Simulation summary

interstitial O atom in the vicinity of the a-Al2O3/a-InGaZnO4 interface, 3.9 Å into the amorphous InGaZnO4 from interface 1, bonded to 1 Ga + 2 O at charge +2, bonded to 1 Ga + 2 In at charge -2, Fermi level at the VBM of amorphous InGaZnO4, against O2 molecules
functional: HSE06
remark: one site in one model; not checked against measurements
formation energy (charge 0): 0.96 eV
formation energy (charge -1): 2.74 eV
formation energy (charge -2): 4.46 eV

surface reaction CHCHCHCHCHCH* → CHCHCHCHCHC* + H* on the Al-terminated γ-TiAl(110) surface
functional: rev-vdW-DF2
C-H distance in the transition state (breaking bond): 1.65 Å
magnitude of the transition state's imaginary frequency (rigid slab): 1011 cm-1
net Bader charge on the adsorbate in the transition state: -4.39 e
zero-point correction to the forward barrier: -0.12 eV

hydrogen interstitial (H_i) in a-In-Ga-Zn-O with In:Ga:Zn = 1:3:6
functional: HSE06
remark: a learned potential made the glass; not checked against measurements; the RPA puts such levels lower in energy
standard deviation over samples of the transition level (+1/-1, between each charge's most stable site, counting only the hydride at -1): 0.18 eV

Mo(110) + 3.6 F nm⁻² (terrace), etch step *MoOF2 + *F → MoOF3(g) (the Mo is an adatom, and takes F from the terrace), 1.12 nm² supercell
functional: rev-vdW-DF2//r2SCAN+rVV10
remark: not checked against measurements
activation barrier: 0.42 eV

amorphous SiO2 with 4.1 OH per nm², reaction O-H* + AlMe3 → O-AlMe2* + CH4 (AlMe3 = trimethylaluminium) at a full inhibitor layer of acetic acid (bound by AcOH + OH* → C2H3O2* + H2O; 3.4 per nm²), less one molecule per cell,, 1.45 nm² cell, gas at 10 Pa
functional: transition-state theory on ωB97M-V//r2SCAN+rVV10
remark: not checked against measurements; one patch of a glass that a learned potential made; the slab has a lower form; with estimated vibrations
log10 of the net rate per site in s⁻¹, ignoring competing reactions (150 °C): 2.6
log10 of the net rate per site in s⁻¹, ignoring competing reactions (250 °C): 1.9
log10 of the net rate per site in s⁻¹, ignoring competing reactions (350 °C): 1.4

(001)-oriented freestanding β-Ga2O3 (C2/m) film 8 cation layers thick, pristine surface, indexed using lattice parameters 12.2, 3.0 and 5.8 Å
functional: one-shot HSE06 on r2SCAN+rVV10 orbitals and geometries
remark: not checked against measurements; the k-mesh can miss a band edge
electron affinity (from the bulk band edge, mean of both faces): 6.43 eV

gaseous NbF5(PH3), name: pentafluoro(phosphine)niobium
functional: ωB97M-V//ωB97X-D3(BJ)
remark: not checked against measurements; DFT may falsely share the charge between the ion's pieces
adiabatic ionization energy (the cation is in loosely held pieces): 9.73 eV

bare TiN(100), reaction OctSH → C8H17S* + H* (by S-H scission, with the H going to the surface's N; OctSH = 1-octanethiol), 1.78 nm² cell
functional: rev-vdW-DF2//r2SCAN+rVV10
remark: r2SCAN+rVV10 missed its lab check on barriers
activation barrier (from the adsorbed state): 0.31 eV
transition-state energy (relative to the separated reactants): -1.00 eV

the aqueous cleavage of the Si-O bond of SiF3-OGe(OH)3 (a cluster model of SiGe's oxide) by HF with H3O⁺, 3 further explicit waters, etchant at 1 mol/L, its parts already together, associative path
functional: r2SCAN-D4/SMD//B3LYP-D4
remark: this method missed its lab check; in ωB97M-V/SMD it lies below a neighboring minimum, so is no barrier from that side
Gibbs energy of the third transition state relative to the separated reactants (H transfer, 25 °C): 15.9 kJ/mol

LaNiP [P63/mmc], r2SCAN structure
functional: HSE06 + Boltzmann transport with a constant relaxation time
remark: the same calculation in r2SCAN missed its lab check on Hall coefficients for a constant mean free path; so anisotropic that a polycrystal's value can lie far from the mean
ordinary weak-field Hall coefficient at 295 K (negative if electron-like) (field along a): 11.1 ×10⁻¹⁰ m³/C
ordinary weak-field Hall coefficient at 295 K (negative if electron-like) (field along c): 24.1 ×10⁻¹⁰ m³/C
ordinary weak-field Hall coefficient at 295 K (negative if electron-like) (averaged over directions): 15.5 ×10⁻¹⁰ m³/C

the reaction CCHCHCO* → CHCHC* + CO* on Ni(111)
functional: r2SCAN+rVV10//rev-vdW-DF2
remark: not checked against measurements
reaction energy (each species adsorbed separately): -0.59 eV

T-phase (P4mm) bulk PbTiO3, equilibrium lattice at zero stress
functional: HSE06 on r2SCAN+rVV10 geometries
remark: not checked against measurements
theoretical band gap: 2.94 eV

HfZrO4 [Pc], Si on Hf's site next to a vacancy of O, polar orthorhombic phase, Hf and Zr in alternate (001) planes, charge 0, on the O site with 2 Hf at 2.04 to 2.13 Å and 1 Zr at 2.17 Å
functional: r2SCAN
Bader charge of O (one atom 2.1 Å from the defect's centre): -1.49 e
Bader charge of O (one atom 2.2 Å from the defect's centre): -1.49 e
Bader charge of O (one atom 2.4 Å from the defect's centre): -1.49 e
Bader charge of O (one atom 2.5 Å from the defect's centre): -1.27 e
Bader charge of O (one atom 2.6 Å from the defect's centre): -1.28 e
Bader charge of Hf (one atom 2.9 Å from the defect's centre): 2.56 e

H-terminated Si(100)-(2×1) (one H per dimer atom), surface Si atom (bonded to H and 2 Si, and to O of the adsorbate; 0.1 Å above the adsorbate-free surface's top heavy atom; one of 2 alike) beside reacted H2O2 (split into O (on Si) and H2O (with no bond to the surface)), 0.85 nm⁻² coverage
functional: HSE06 ΔSCF on r2SCAN+rVV10 geometries
remark: other products may be lower
core-level Si 2p3/2 binding energy (from the vacuum level of the adsorbate-free surface, calibrated to one measured line): 105.13 eV
core-level Si 2p3/2 binding-energy shift (relative to the substrate's own line): 1.22 eV

fragmentation CH2NH2(a) → CH2(a) + NH2(a) on (210)-oriented HfSi with silicon termination (axis convention b < c < a)
functional: harmonic transition-state theory on optB88-vdW//rev-vdW-DF2
remark: the same calculation in rev-vdW-DF2 missed its lab check on barriers
log10 of the forward rate constant in s⁻¹ (200 °C): 4.9
log10 of the forward rate constant in s⁻¹ (300 °C): 6.4
log10 of the forward rate constant in s⁻¹ (400 °C): 7.5
log10 of the backward rate constant in s⁻¹ (300 °C, per site at unit coverages): -1.4

reaction Al(CH3)2* + CuCl* → Al(CH3)2Cl* + Cu* on Cu(111)
functional: optB88-vdW//rev-vdW-DF2
remark: this method puts whole depositions too far uphill
reaction energy (each species adsorbed separately): -0.22 eV

amorphous In-Ga-Zn oxide (In:Ga:Zn = 3:1:2), In atom (bonded to 5 O; to 6 O without the defect; 2.52 Å from the defect) at an O vacancy (charge 0; the missing O was bonded to 1 In, 1 Ga and 2 Zn; nearest metals Ga at 1.8 Å, Zn at 1.9 Å, Zn at 2.4 Å, In at 2.5 Å and In at 3.4 Å)
functional: LAK on r2SCAN geometries
remark: such values missed their lab check, which had only other elements; a learned potential made the glass
quadrupole coupling C_Q of ¹¹⁵In: 330 MHz

gamma-indium monoselenide [R3m], Cl incorporated on the Se sublattice, Wyckoff 3a site, 3-fold coordinated by In, mean neighbour distance 2.65 Å
functional: HSE06 + a hydrogenic model with r2SCAN's band mass
remark: this method missed its lab check
transition level above valence band (+1/0): 1.14 eV
transition level below conduction band (+1/0): 0.02 eV

the gas-phase ligand exchange Hf(N(CH3)2)4 + BH3 → HfH(N(CH3)2)3 + BH2N(CH3)2
functional: transition-state theory with Eckart tunneling on r2SCAN-D4//ωB97X-D3(BJ)
remark: not checked against measurements; in ωB97M-V at 300 °C it's limited by collisions, so only an upper bound; overstated, as the saddle lies below the reactants; the pair may be trapped as a complex
log10 of the rate constant in cm³ molecule⁻¹ s⁻¹ (100 °C, high-pressure limit): -9.2
log10 of the rate constant in cm³ molecule⁻¹ s⁻¹ (200 °C, high-pressure limit): -9.2
log10 of the rate constant in cm³ molecule⁻¹ s⁻¹ (300 °C, high-pressure limit): -9.1
log10 of the rate constant in cm³ molecule⁻¹ s⁻¹ (400 °C, high-pressure limit): -9.1

W(110) (clean surface), surface W atom (bonded to 2 H and 10 W; 0.1 Å above the adsorbate-free surface's top heavy atom) beside intact adsorbed H2, 0.88 nm⁻² coverage
functional: PBEsol ΔSCF on r2SCAN+rVV10 geometries
remark: its lab check passed, but had no case like this; partly dissociated, with a bond stretched by over 18%; at best metastable, as a reacted form is lower
core-level W 4f7/2 binding energy (from the Fermi level, calibrated to one measured line): 31.02 eV
core-level W 4f7/2 binding-energy shift (relative to the substrate's own line): -0.38 eV

ferroelectric LiNbO3 [R3c], N on O's site
functional: r2SCAN
Bader charge of the N atom (defect charge +5): 0.52 e
Bader charge of the N atom (defect charge +4): 0.12 e
Bader charge of the N atom (defect charge -1): -1.48 e

bond scission of adsorbed CH3C(CH)OH that gives CH2C(CH)OH* and H* on platinum (111)
functional: optB88-vdW//rev-vdW-DF2
remark: the same calculation in rev-vdW-DF2 missed its lab check
activation barrier from the adsorbed reactant: 1.01 eV

the reaction SiFI* → SiF* + I* on Si-terminated tetragonal MoSi2(112)
functional: harmonic transition-state theory on r2SCAN+rVV10//rev-vdW-DF2
remark: the same calculation in rev-vdW-DF2 missed its lab check on barriers
log10 of the forward rate constant in s⁻¹ (200 °C): 11.3
log10 of the forward rate constant in s⁻¹ (300 °C): 11.5
log10 of the forward rate constant in s⁻¹ (400 °C): 11.6

wurtzite Al0.83Sc0.17N with Lu on 8.33% of the cation sites, stress-free, one quasi-random Al36Sc8Lu4N48 cell
functional: r2SCAN
static permittivity perpendicular to c (at fixed strain): 9.05
static permittivity along c (at fixed strain): 11.85

amorphous Ga-Zn-O with Ga:Zn = 1:5, O atom (neighbours Ga at 1.87 Å (which has 4 O), Zn at 1.95 Å (4 O), Zn at 1.97 Å (3 O); 2.95 Å from the defect) at an O vacancy (charge +1; the missing O was bonded to 1 Ga and 2 Zn; nearest metals Zn at 1.5 Å, Zn at 1.8 Å, Ga at 2.9 Å, Zn at 3.0 Å and Zn at 3.5 Å)
functional: r2SCAN
remark: a learned potential made the glass; it may ionize in a larger cell; this form is never the stable one in HSE06
net s spin on the atom (in its PAW sphere): 0.017 electrons
net p spin on the atom (in its PAW sphere): 0.050 electrons

GaN(0001):H, reaction GaCl(g) + H* → GaHCl* (insertion in a surface bond) at a surface Ga atom, 3/4 ML H, 1.05 nm² supercell
functional: transition-state theory on rev-vdW-DF2//r2SCAN+rVV10
remark: not checked against measurements
log10 of the rate of crossing the barrier in s⁻¹ (from the gas at 1 Torr, per free site, 700 °C): 0.0
log10 of the rate of crossing the barrier in s⁻¹ (from the gas at 1 Torr, per free site, 900 °C): 0.4
log10 of the rate of crossing the barrier in s⁻¹ (from the gas at 1 Torr, per free site, 1100 °C): 0.7
log10 of the rate constant of crossing the barrier in s⁻¹ (from the adsorbed state, 700 °C): 3.0
log10 of the rate constant of crossing the barrier in s⁻¹ (from the adsorbed state, 900 °C): 4.7
log10 of the rate constant of crossing the barrier in s⁻¹ (from the adsorbed state, 1100 °C): 6.0

amorphous HfO2 surface bearing 6.7 OH groups per nm², reaction O-H* + Ru(EtCp)2 → O-Ru(EtCp)* + EtCpH (Ru(EtCp)2 = bis(ethylcyclopentadienyl)ruthenium) at a full inhibitor layer of ethanol (bound by EtOH + OH* → C2H5O* + H2O; 5.9 per nm²), surface cell area 1.19 nm²
functional: HSE06-D3(BJ)//r2SCAN+rVV10
remark: not checked against measurements; from a constrained structure, not a true saddle; one patch of a glass that a learned potential made
transition-state energy (relative to the separated reactants): 6.39 eV
activation barrier (from the adsorbed state): 7.26 eV
shift of the transition-state energy by the inhibitor (inhibited less uninhibited surface, each at its best site): 5.67 eV

cubic Al (aluminum) [Fm-3m], vacancy-trapped oxygen, oxygen uptake from gaseous O2 at a site bordered by 3 Al, counting the cost of creating the vacancy
functional: r2SCAN+rVV10 on rescaled r2SCAN geometries
remark: not checked against measurements
solution energy (without zero-point energy): -2.94 eV
solution energy (with zero-point energy from r2SCAN): -2.90 eV

hydroxylated m-ZrO2(-111) surface (4.5 bridging OH/nm²), reaction O-[C3H9Si]* + MoO2Cl2 → O-MoO2Cl* + [C3H9Si]Cl at a full inhibitor layer of (dimethylamino)trimethylsilane (bound by SiMe3(NMe2) + H* → SiC3H9* + C2H7N; 3.0 per nm²), surface cell area 1.33 nm², p = 10 Pa
functional: transition-state theory on rev-vdW-DF2//r2SCAN+rVV10
remark: not checked against measurements; from a constrained structure, not a true saddle; the top may be a constrained point on the way into the layer; with estimated vibrations
log10 of the net rate per site in s⁻¹, ignoring competing reactions (250 °C): -10.7
log10 of the net rate per site in s⁻¹, ignoring competing reactions (400 °C): -8.7
log10 of the net rate per site in s⁻¹, ignoring competing reactions (550 °C): -7.3

single adatom of Cu at a step of type A (square microfacet) on Rh(111)
functional: transition-state theory on RPBE with PBEsol's prefactor
remark: the same calculation in r2SCAN+rVV10 missed its lab check on barriers
rate per path of hopping along the step's foot (25 °C): 330000 s⁻¹
rate per path of hopping along the step's foot (100 °C): 9.2e+06 s⁻¹
rate per path of hopping along the step's foot (250 °C): 4.1e+08 s⁻¹
rate per path of hopping along the step's foot (400 °C): 3.3e+09 s⁻¹

β-Si3N4(0001) (6.0 NH2/nm², 6.0 NH/nm²), O atom (in a molecule with no bond to the surface; bonded to C; accepting an H bond from N) of intact adsorbed acetic acid, 0.67 nm⁻² coverage
functional: PBEsol ΔSCF on r2SCAN+rVV10 geometries
remark: not checked against measurements
core-level O 1s binding-energy shift (relative to O bonded to C in gaseous AcOH): -2.38 eV

gas-phase reaction MoOBr3 → MoBr3 + O
functional: r2SCAN-D4//PBE0-D3(BJ)
remark: not checked against measurements
reaction enthalpy at 298 K: 617.3 kJ/mol